Computed values

PBE0+SOC run on In2Al3GaAs4Sb2 (Cm, monoclinic) finished: energy of mixing from InGa2As2Sb and InAl2As2Sb in the Cm structure = 0.850 meV/atom